Calculated properties

When one Kr atom in Zr2Al2O7 with an amorphous structure (at one cell's bottleneck, in a ring of 2 Al, 3 Zr and 5 O atoms, centred 1.44 Å from the nearest atom of the undisturbed glass, closest contact Kr to O 2.47 Å) is calculated with transition-state theory on r²SCAN+rVV10 (remark: not checked against measurements; a learned potential made the glass; bonds of the glass change; a lower path may be missing; uncertain by an order of magnitude or more; a real film may be far more permeable), the decimal logarithm of the permeability P (mol m⁻¹ s⁻¹ Pa⁻¹) of that simulation cell in the dilute-gas limit at 25 °C is -137.1, the decimal logarithm of the permeability P (mol m⁻¹ s⁻¹ Pa⁻¹) of that simulation cell in the dilute-gas limit at 200 °C is -91.9 and the decimal logarithm of the permeability P (mol m⁻¹ s⁻¹ Pa⁻¹) of that simulation cell in the dilute-gas limit at 400 °C is -68.9. We ran rev-vdW-DF2//r²SCAN+rVV10 on the etch step (*C)3Si• + CF4(g) → (*C)3SiF + CF3(g) (the dangling bond taking F from CF4) on 4H-SiC(0001) slab whose top-layer Si atoms are each capped with a single H (0.98 nm² cell) (remark: r2SCAN+rVV10 missed its lab check on barriers; on the hexagonally stacked one of this polytype's two terraces; semilocal DFT tends to lower or remove radicals' barriers) and found that its intrinsic activation barrier (referenced to the adsorbed reactants) is 0.86 eV, its ΔE‡ measured from the separated reactants is 0.73 eV and its ΔE‡_rev (adsorbed products → TS) is 1.88 eV. We ran r²SCAN on HSE06 geometries on Be on Al's site next to Ge on Al's site in wurtzite AlN [P63mc] (charge +1, spin 1/2, about C1 symmetry, nucleus: N with 3 Al at 1.88 to 1.89 Å, with the most spin) (remark: in a test radical the isotropic part was over 25% off the all-electron value) and found that its isotropic part of the nitrogen-14 hyperfine tensor is 42.8 MHz and its ¹⁴N anisotropic hyperfine constant b (A∥ = a + 2b) is 34.1 MHz. We ran HSE on Mg on C's site next to interstitial C in C [Fd-3m] (charge -1, spin 1/2, about Cs symmetry, nucleus: C with 4 C at 1.41 to 1.60 Å and 1 Mg at 2.31 Å, 1.41 Å from the atom with the most spin) and found that its ¹³C Fermi contact term a is -27.6 MHz, its anisotropic ¹³C HFC A_aniso (A∥ = A_iso + 2A_aniso) is -1.02 MHz, its ∫(ρ↑ − ρ↓) dV over the atom's Voronoi cell is -0.003 electrons, its s-orbital spin population in the atom's PAW sphere is -0.004 electrons and its site-projected net spin of p character (PAW sphere) is -0.020 electrons. We ran GGA-PBEsol on the band of the Mo-Cl stretch of Cl bonded to Mo (mixed with the Ru-O stretch of O bonded to Mo and Ru; one mode per cell) at the reacting site before the step MoO2Cl* → MoO2* + Cl* (earlier: MoO2Cl2 dissociates at its bond to Cl) on bare Ru(0001) (1.0 nm² cell) (remark: such values missed their lab check in r2SCAN+rVV10) and found that its harmonic frequency is 408 cm^-1. When the N(O)-N(O) complex in zircon (ZrSiO4) (charge +1, spin 1/2, about C1 symmetry, nucleus: Si with 3 O at 1.60 to 1.61 Å and 1 N at 1.78 Å, 1.78 Å from the atom with the most spin) is calculated with PBEsol on HSE06 geometries (remark: a lower, rearranged state exists; the isotropic part lacks core polarization), the ²⁹Si isotropic hyperfine coupling constant is 16.4 MHz and the axial component b of the ²⁹Si hyperfine tensor (A∥ = a + 2b) is -0.72 MHz. We ran LAK on r²SCAN geometries on an H atom (neighbours Zn at 1.68 Å (which has 4 O), In at 1.94 Å (5 O); nearest O at 2.27 and 2.52 Å) at interstitial H (charge -1; as H on metal; nearest metals Zn at 1.7 Å, In at 1.9 Å, In at 2.7 Å, In at 3.3 Å and Ga at 3.3 Å) in amorphous InGaZnO_x (In/Ga/Zn molar ratio 5/1/3) (remark: such values missed their lab check, which had only other elements; a learned potential made the glass; usually not the lowest form at this charge; the sign means little, as η is near 1) and found that its ²H C_Q is 0.038 MHz and its EFG tensor asymmetry is 0.94. When the cleavage of the Ge–O bond of Ge(OH)3-OH by F⁻ in water (3 further explicit waters, etchant at 1 mol/L, associative path) is calculated with DLPNO-CCSD(T)/CBS//B3LYP-D4 plus ωB97M-V/SMD solvation (remark: this method missed its lab check), the Gibbs energy of the addition intermediate at 25 °C measured from the isolated reactants is 21.5 kJ mol⁻¹, the ΔG_TS2 (Ge-O breaking + 2 H transfers, T = 25 °C, relative to the free reactants) is 77.6 kJ mol⁻¹ and the free energy of the product complex with respect to the isolated reactants at 25 °C is 43.6 kJ mol⁻¹.